When an In vacancy near the interface of Al2O3 on In0.5Ga0.5As(110) (7.0 Å into the In0.5Ga0.5As from interface 2, the lower (110) face of In0.5Ga0.5As against Al2O3, at a site bonded to 4 As) is calculated with HISS (remark: one site in one model; shallow levels aren't counted; the defect moves or rebonds away from this site), the stable charge with the Fermi level at the VBM of In0.5Ga0.5As is 3 e and the stable charge with the Fermi level at the CBM of In0.5Ga0.5As is -3 e.